Calculated properties

formula  symmetry  case  method  smallest nearest-neighbour separation between silicon atoms [Å]  d_min(Si–Mo) [Å]  smallest nearest-neighbour separation between molybdenum atoms [Å]
Mo3Si  Pm-3n  randomly distributed substitutional Si on Mo sites, 12.0 per 100 lattice sites, or 16% of the Mo sites  PBEsol  2.31  2.35  2.37